With PBEsol, we obtain for GaNi₂Zr₂ in Cmmm a bulk modulus K of 130 GPa.
Calculations on Sn2GeSi in P-4m2 with SOGGA yield a bulk modulus K of 58 GPa.
Calculations on Pb₂Be₂P₃Sb in C2 with PBEsol yield a bulk modulus K of 63 GPa.
With PBEsol, we obtain for Sn₃CuSr₂ in Cm a bulk modulus K of 45 GPa.
With PBEsol, we obtain for Y2CuAl in Fm-3m a bulk modulus K of 70 GPa.
Calculations on AgSbAsF₁₂ in P1 with rVV10 yield a bulk modulus K of 20 GPa.
Calculations on SnCu₂S₃ in Cmc2₁ with MACE-MPA-0 (machine-learned potential) yield a bulk modulus K of 62 GPa.
Calculations on SnAu₄SiS₆ in Cm with SevenNet-0+D3(BJ) (machine-learned potential) yield a bulk modulus K of 21 GPa.